Simulation summary

crystal  space group  functional  remark  net spin moment [μB/atom]
SrHf2Ta2N5  R-3m  r²SCAN  -  0.00
CsMg4SbTe3  P-3m1  optB86b-vdW  -  0.00
RaO  P63/mmc  r²SCAN  -  0.00
BaIrSn2  Cmcm  rev-vdW-DF2  -  0.00
Zr10Ir3Bi3O2  P-62m  PBEsol  -  0.00
SmZr2N3  P-3m1  r²SCAN  4f moments left out  0.00
NbO2Br  Pnma  r2SCAN+D4  -  0.00
Bi4Ni6O19  I23  r²SCAN  -  0.07